Simulation summary

hybrid DFT (HSE06) predicts that I5InTl4(010) (Immm, #71) (6.9 Å film) has a VBM depth below vacuum of 5.51 eV.

hybrid DFT (HSE06) gives AuPSr(100) (Cmc2_1, #36) (12.0 Å film) a VBM depth below vacuum of 4.52 eV.

hybrid DFT (HSE06) predicts that the (001) surface of Sr2VN3 (C2/c) (6.1 Å film) has a VBM depth below vacuum of 4.22 eV.

HISS+SOC predicts that a (100) thin film of CsHSe (about 10 Å thick (on the ordered crystal's own axes)) has a VBM depth below vacuum of 4.93 eV.

r2SCAN+D4 gives the (100) surface of In2STe2 (Imm2) (8.7 Å film) a VBM depth below vacuum of 5.70 eV.

hybrid DFT (HSE06) gives Br4CsCu2Li(010) (I222, #23) (12.5 Å film) a VBM depth below vacuum of 6.53 eV.

r2SCAN+D3(BJ) gives a nanosheet of ClSSc (Pmmn, #59) (2 layers) a VBM depth below vacuum of 7.05 eV.

DFT (r2SCAN) gives a neutral sulfur-on-phosphorus antisite defect (S_P) in a sheet of AlPSSi (48-atom cell) (remark: doubtful: the cell's symmetry or starting geometry may have kept it from a lower structure) a VBM depth below vacuum of 4.45 eV.

DFT (LDA) predicts that the (110) surface of NH4At (P-43m) (6.2 Å film) has a VBM depth below vacuum of 5.14 eV.

r2SCAN+D3(BJ) gives a sheet of SnPt3S4Se4 (Cm) (2 layers) (remark: doubtful) a VBM depth below vacuum of 6.04 eV.

DFT (LDA) gives TlSe-type In0.5Ga0.5Te(100) (I4/mcm, #140) (4.1 Å film) a VBM depth below vacuum of 5.22 eV.

r2SCAN+rVV10 gives Al2As3Ga3Sb2(010) (Cm, #8) (6.2 Å film) a VBM depth below vacuum of 5.19 eV.

r2SCAN+rVV10 gives the (11-20) surface of Ga2PSb (P3m1) (8.1 Å film) a VBM depth below vacuum of 5.16 eV.

hybrid DFT (HSE06) gives a (100) thin film of AsCuGa2Te2 (about 10 Å thick (on the ordered crystal's own axes), with Bi for the outermost As) a VBM depth below vacuum of 4.22 eV.

HSEsol predicts that ordered Rb0.5Li0.5Cl(100) (Cmcm, #63) (10.2 Å film) has a VBM depth below vacuum of 7.20 eV.

DFT-PBEsol predicts that PbS2SeSn2(100) (Cmc2_1, #36) (11.3 Å film) has a VBM depth below vacuum of 4.49 eV.

r2SCAN+D3(BJ) predicts that the (11-20) surface of In2Ga3AsSb4 (R3m) (4.4 Å film) has a VBM depth below vacuum of 5.10 eV.

PBEsol+D3 gives a nanosheet of FGaS (Pnnm, #58) (4 layers) a VBM depth below vacuum of 8.44 eV.

N12 predicts that Cl2Fr4O(100) (I4/mmm, #139) (8.7 Å film) has a VBM depth below vacuum of 1.71 eV.

DFT (LDA) gives a nanosheet of GeSb2Te4 (Pbam, #55) (1 layer) a VBM depth below vacuum of 4.43 eV.

SG4 predicts that MoN2Zn(11-20) (P6_3mc, #186) (4.3 Å film) has a VBM depth below vacuum of 4.56 eV.

BEEF-vdW gives a nanosheet of Bi2PbS4 (R-3m, #166) (2 layers) a VBM depth below vacuum of 6.73 eV.

HSEsol predicts that the (11-20) surface of ScInAl2N4 (P3m1) (5.0 Å film) has a VBM depth below vacuum of 5.26 eV.

rev-vdW-DF2 predicts that a nanosheet of Cl2HgO2Pb2 (C2/m, #12) (1 layer) has a VBM depth below vacuum of 6.28 eV.

N12 predicts that the (100) surface of Sr2GaNbO6 (I4/m) (5.5 Å film) has a VBM depth below vacuum of 4.76 eV.

DFT-PBEsol predicts that BaBiCuSe3(010) (P2_1/m, #11) (4.2 Å film) has a VBM depth below vacuum of 4.40 eV.

DFT-PBEsol predicts that the (110) surface of PbO2 (C2/m) (8.8 Å film) has a VBM depth below vacuum of 6.86 eV.

DFT (r2SCAN) predicts that Fr2Te3(110) (Cmc2_1, #36) (13.9 Å film) has a VBM depth below vacuum of 4.05 eV.

rVV10 gives a nanosheet of HHfITe (R3m, #160) (2 layers) (remark: doubtful) a VBM depth below vacuum of 3.48 eV.

BEEF-vdW gives BaBiCdPSr(100) (Cmc2_1, #36) (6.9 Å film) a VBM depth below vacuum of 3.68 eV.

rVV10 predicts that a nanosheet of MgMn2O8 (P-3m1, #164) (2 layers) has a VBM depth below vacuum of 8.48 eV.

DFT (r2SCAN) predicts that HfMnO4(010) (P2/c, #13) (10.3 Å film) (remark: not the ground state) has a VBM depth below vacuum of 7.49 eV.